| Compound | Space group | System | Functional | Remark | Result |
|---|---|---|---|---|---|
| the reaction Ti(C6H6)2(g) + 3/2 [Al(N(CH3)2)3]2(g) → Al3Ti(s) + 2 C6H6(g) + 9 CH3NCH2(g) + 9/2 H2(g) | - | - | optB88-vdW//rev-vdW-DF2 | this method missed its lab check, putting depositions too far uphill | electronic reaction energy 15.03 eV; reaction free energy with each gas at 1 bar (200 °C) 3.76 eV; reaction free energy with each gas at 1 bar (300 °C) 1.77 eV; reaction free energy with each gas at 1 bar (400 °C) -0.24 eV |
| near-interfacial V_O in an amorphous HfO2/InGaZnO4 bilayer, both layers amorphous | - | 1.8 Å into the amorphous HfO2 from interface 2, at a site bonded to 3 Hf | HISS | one site in one model; shallow levels aren't counted; the defect moves or rebonds away from this site; a lower structure may be missing | stable charge across the gap of amorphous InGaZnO4 2 e |
| atomic hydrogen adsorbed on TiN(100) exposing both N and Ti atoms | - | - | rev-vdW-DF2 | this method missed its lab check | formation energy (against H2(g)) 0.25 eV |
| cubic diamond (C) | - | Mg_C, charge -2, no free-carrier scattering, 1e20 defects/cm³ | r2SCAN + T-matrix and Boltzmann transport | this method missed its lab check on dopants that give free carriers | lattice thermal conductivity at 300 K (free paths limited by boundaries to 20 nm) 60.3 W/(m K); lattice thermal conductivity at 300 K (free paths limited by boundaries to 100 nm) 155 W/(m K); lattice thermal conductivity at 300 K (free paths limited by boundaries to 1000 nm) 305 W/(m K) |
| o-HfO2 | Pca21, No. 29 | Br_i migration, path: the lowest for long-range travel along one line, charge +1 | hybrid DFT (HSE06) | not checked against measurements | migration barrier 1.21 eV |
| low quartz (SiO2) | - | (P_Si–Ga_Si) defect complex, charge -1, spin 1/2, about C1 symmetry, nucleus: Si with 4 O at 1.61 to 1.62 Å, 3.03 Å from the atom with the most spin | hybrid DFT (HSE06) | this charge is never the stable one; the isotropic part lacks core polarization | isotropic ²⁹Si hyperfine coupling a 2.81 MHz; axial ²⁹Si hyperfine coupling b (A∥ = a + 2b) -1.18 MHz |
| W2C | P-31m, No. 162 | Co_i migration | PBEsol on r2SCAN geometries | not checked against measurements | migration barrier (in all three dimensions) 2.18 eV; solution energy at the highest saddle (against bulk Co) 4.59 eV |
| cation-codoped polar orthorhombic ZrO2 containing Ge (3.12% of cation sites) and Ti (3.12% of cation sites) | - | stress-free, one quasi-random Zr30GeTiO64 cell, single domain, axis 1 the long one and 3 along the polarization as counted from fluorite | DFT (r2SCAN) | not checked against measurements | piezoelectric constant d33 -2.0 pm/V; piezoelectric constant d31 -8.4 pm/V; piezoelectric constant d32 -3.1 pm/V; piezoelectric constant d15 -8.1 pm/V; piezoelectric constant d24 12.0 pm/V; piezoelectric constant d33,f of a clamped film (along c) -4.79 pm/V |
| amorphous multicomponent oxide with In, Ga and Zn cations in a mole ratio of 1:3:2 | - | Zn atom (bonded to 4 O at 1.93 to 2.02 Å), defect-free, quenched sample 7 | r2SCAN with semicore states | such values missed their lab check; a learned potential made the glass | quadrupole coupling C_Q of ⁶⁷Zn 23.7 MHz |
| polar orthorhombic (Pca21) Hf0.75Zr0.25O2 with La on 6.25% of the cation sites and compensating vacancies on 1.56% of the O sites | - | stress-free, one quasi-random Hf23Zr7La2O63 cell, single domain, axis 1 the long one and 3 along the polarization as counted from fluorite | DFT (PBEsol) | not checked against measurements | piezoelectric constant d33 -2.4 pm/V; piezoelectric constant d31 -2.5 pm/V; piezoelectric constant d32 -2.5 pm/V; piezoelectric constant d15 -3.5 pm/V; piezoelectric constant d24 7.9 pm/V; piezoelectric constant d33,f of a clamped film (along c) -4.05 pm/V |
| the reaction W(C2H5)F2* → WF2* + C2H5* on W(110) | - | - | optB88-vdW//rev-vdW-DF2 | the same calculation in rev-vdW-DF2 missed its lab check | activation barrier from the adsorbed reactant 0.54 eV |
| H-terminated Si(111) (one H per surface Si atom) | - | etch step (*Si)3Si(NH2) + H2O(g) → (*Si)2Si(NH2)(OH) + *SiH (H2O breaking the Si-Si back bond), 1.15 nm² cell | HSE06-D3(BJ)//r2SCAN+rVV10 with a CCSD(T) cluster correction | not checked against measurements | adsorption energy before reaction (negative if bound) -0.25 eV; reaction energy (from the separated reactants to the product) 0.04 eV |
| Mo | Im-3m | Ni on Mo's site at the top of the slip by 1/2[1-11] on (110) | DFT (r2SCAN) | not checked against measurements | segregation energy (on the site nearest the fault plane, negative if bound) -0.826 eV; change in the fault energy per 1% of sites (estimated for a dilute random solution) -44.1 mJ/m² |
| gaseous Mg(NEtMe)(OH) | - | name: (ethylmethylamido)(hydroxo)magnesium | ωB97X-D3(BJ) | - | Mg-N distance 1.898 Å; Mg-O distance 1.767 Å; N-Mg-O angle 177 degrees |
| reduced-density amorphous InGaZnO4 (ρ = 5.53 g cm⁻³) | - | O atom (bonded to 2 Ga and 2 Zn at 1.82 to 2.09 Å), defect-free, quenched sample 3 | HSE06 on r2SCAN geometries | such values missed their lab check; a learned potential made the glass; the sign means little, as η is near 1 | quadrupole coupling C_Q of ¹⁷O -2.81 MHz |
| Si–O bond-breaking reaction of the SiO2 model cluster SiF3-OSi(OH)3 with HF and HCl in water | - | 3 further explicit waters, etchant at 1 mol/L, its parts already together, associative path | r2SCAN-D4/SMD//B3LYP-D4 | this method missed its lab check | Gibbs energy barrier at 25 °C (largest rise from the reactants or any minimum reached first) 26.7 kJ/mol; log10 of the Eyring rate per bond in s⁻¹ (25 °C, 1 mol/L of preassociated etchant) 8.1 |
| Mg5Ga2 | Ibam | r2SCAN structure, axes c < a < b | LAK | - | ballistic conductance per area (across the (111) plane) 0.500 ×10¹⁵ S/m² |
| interstitial C at the coincidence interface of IrAl(110) with Ta-terminated WC-type TaN(0001) | - | one solute atom per 1.14 nm², matched at 9:16 surface cells, rotated by 5.9°, TaN strained by -0.4% and -4.2% | DFT (PBEsol) | not checked against measurements; an idealized interface, with no sites tried inside the TaN | segregation energy from an interstitial site in bulk IrAl (negative if bound) (most stable site) -4.22 eV |
| clean Si(001)-2×1 | - | reaction Si2H6(g) → Si2H5* + H* (dissociative adsorption) at the two atoms of one dimer (bare Ge and bare Ge), 2.36 nm² cell | r2SCAN+rVV10 | - | length of the new Si-Ge bond in the product 2.38 Å; length of the new H-Ge bond in the product 1.54 Å |
| a regular O atom near the interface of amorphous SiO2 on amorphous InGaZnO4 | - | 6.4 Å into the amorphous InGaZnO4 from interface 1, total charge +1, reaction: O-H → H on another O, sought towards the channel's middle | HISS + transition-state theory with a kT/h prefactor | one path at one site in one model; not checked against measurements | log10 of the zero-point-corrected reverse rate per second (at 125 °C) 9.9; log10 of the zero-point-corrected reverse rate per second (at 400 °C) 11.4 |
| gaseous WSCl4⁺ | - | doublet, cation of: tetrachlorosulfidotungsten | ωB97X-D3(BJ) | - | W-S distance 2.225 Å; shortest W-Cl distance (center to ligand) 2.190 Å; longest W-Cl distance (center to ligand) 2.241 Å; smallest Cl-W-Cl angle 95 degrees; largest Cl-W-Cl angle 161 degrees; smallest Cl-W-S angle 80 degrees |
| a-Si3N4 with 4.3 NH2/nm² and 4.3 NH/nm² | - | Al atom (bonded to O and 2 C, and to N of the surface) of intact adsorbed AlMe2(OiPr), coverage 0.86 per nm² | r2SCAN+rVV10 | one small patch, and a learned potential made the glass; the surface is metastable, as it has a lower form | bond length Al-O 1.77 Å; bond length Al-C 1.97 Å; bond length Al-N (to the surface) 2.02 Å; height above the adsorbate-free surface's top heavy atom 0.6 Å |
| gaseous Sc(NH2) | - | name: amidoscandium | ωB97M-V//ωB97X-D3(BJ) | not checked against measurements; unsure, as CCSD(T) disagrees; not a one-electron transition, so may not be a spectrum's first strong band | vertical ionization energy 6.06 eV |
| interstitial Al in amorphous HfO2 | - | charge +1, mean over cells | HSE06 on r2SCAN geometries | not checked against measurements; a learned potential made the glass; charge or spin leaves the guest in some cells; may be too low, as a lower state was found; a lower path may be missing | barrier to migrate 10 Å from its lowest site 3.79 eV |
| interstitial carbon near the 4H-SiC(11-20)/SiO2 interface | - | 0.9 Å into the amorphous SiO2 from interface 1, bonded to 1 C + 1 O at charge +2, bonded to 1 O at charge -2 | hybrid DFT (HSE06) | one site in one model; a metastable level; includes a wider rearrangement of the stack; the defect moves or rebonds away from this site; not converged with the cell's size; its depth differs with its charge; this method missed its lab check; includes rebonding | vertical level above valence band of 4H-SiC (charge -2 to -1) 1.61 eV; relaxation energy after the vertical transition (charge -2 to -1) 1.05 eV; mass-weighted displacement ΔQ between the charge states (-1/-2) 7.8 amu^½ Å |
| H interstitial near the Al2O3/GaN(0001) interface | - | 3.7 Å into the amorphous Al2O3 from interface 1, the Ga face, (0001), of GaN against Al2O3, bonded to 1 O at charge +1, bonded to 1 Al at charge -1 | hybrid DFT (HSE06) | one site in one model; one charge is only metastable; its depth differs with its charge; this method missed its lab check | transition level above valence band of GaN (+1/0) 4.59 eV; transition level below conduction band of GaN (+1/0) -1.38 eV; transition level above valence band of amorphous Al2O3 (+1/0) 5.40 eV; transition level below conduction band of amorphous Al2O3 (+1/0) 0.03 eV |
| the gas-phase reaction H2O2 → 2 OH | - | - | ωB97M-V//PBE0-D3(BJ) | not checked against measurements | reaction enthalpy at 298 K 205.6 kJ/mol |
| m-phase HfO2 (P21/c) containing lanthanum at 3.12% and niobium at 3.12% of all cations | - | stress-free, one quasi-random Hf30LaNbO64 cell | DFT (LDA) | not checked against measurements | mean optical permittivity 5.06 |
| wurtzite ZnO | P63mc | Ta on Zn's site, charge +3, no free-carrier scattering, 1e20 defects/cm³, averaged over directions | r2SCAN + T-matrix and Boltzmann transport | this method missed its lab check on dopants that give free carriers; the defect's scattering is probably a little low | reduction of the lattice thermal conductivity at 300 K 60 %; added thermal resistivity at 300 K 31 m K/kW |
| the reaction CHNH2* → CHNH* + H* on Al/Ni-terminated NiAl(110) | - | - | harmonic transition-state theory on rev-vdW-DF2 | this method missed its lab check on barriers | log10 of the forward rate constant in s⁻¹ (200 °C) 4.7; log10 of the forward rate constant in s⁻¹ (300 °C) 6.2; log10 of the forward rate constant in s⁻¹ (400 °C) 7.3; log10 of the backward rate constant in s⁻¹ (300 °C, per site at unit coverages) 2.3 |
| the reaction N2H4* → NH2NH* + H* on Ru(0001) precovered with 5.9 NH per nm² | - | 1.02 nm² cell | rev-vdW-DF2 | not checked against measurements | reaction energy (each species adsorbed separately) -0.59 eV |
| gaseous NiFCl | - | name: chlorofluoronickel | ωB97M-V//ωB97X-D3(BJ) | a ground state's spin is unsure | change in the cation's energy on relaxing from the neutral's geometry -0.07 eV |